Calculated properties

W_Si substitutional defect at the (011) twin boundary of MnP-type NiSi, with 3.01 solute atoms per square nanometre / r²SCAN (remark: the solute changed the boundary's structure) / min. W-Ni interatomic distance, d_min: 2.51 Å / min. W-Si interatomic distance, d_min: 2.62 Å / net atomic charge of the W solute from Bader analysis: 0.70 e / grain boundary expansion relative to the clean boundary, measured along the boundary normal: 0.19 Å